DFT results

compound & symmetry & method & result \\
\hline
LiOsAs & P4/nmm & r²SCAN & formation energy -0.3 eV per atom \\
YZnGe & P$\bar{6}$2m & GGA-PBE & formation energy -0.6 eV per atom \\
tetragonal K3 Rb1 Se2 & P4_2/mcm & HSE06 & net magnetic moment 0.0 μB per atom \\
NaHgP & P6$_{3}$/mmc & HSE06 & density 6.04 g/cm³; energy above competing phases 67 meV/atom \\
Li3NdAs2 & P-3m1 & r²SCAN & density 4.70 g/cm³; energy above competing phases -12 meV/atom \\
NbFeAs & Pnma & r²SCAN & largest atomic moment 2.60 μB; magnetisation 0.00 T; size of the spin polarisation at Fermi level 0.0 %; lead of parallel spins over the best other order -34 meV per magnetic atom \\
NaAg3Te2 & P21 & GGA-PBE & net magnetic moment 0.0 μB per atom \\
CoMnSi$_{2}$N$_{4}$ & I$\bar{4}$ & r²SCAN & formation energy -0.9 eV per atom \\
LuOCl (lutetium oxide chloride) & P6$_{3}$mc & r2SCAN+rVV10 & net magnetic moment 0.0 μB per atom \\
MnFe$_{2}$NiB$_{2}$ & Fmm2 & r²SCAN & formation energy -0.3 eV per atom \\
KBaCo$_{2}$O$_{4}$ & I$\bar{4}$ & r2SCAN+U & calculated least direct gap 0.91 eV \\
HfZr$_{2}$O$_{6}$ & P2$_{1}$/c & r²SCAN & net magnetic moment 0.0 μB per atom \\